According to rev-vdW-DF2, BH3 adsorbed on Mo(110) has a nearest surface Mo distance from adsorbate B of 2.28 Å, a nearest surface Mo distance from adsorbate H of 1.97 Å and a maximum B-H bond length within the adsorbate of 1.29 Å.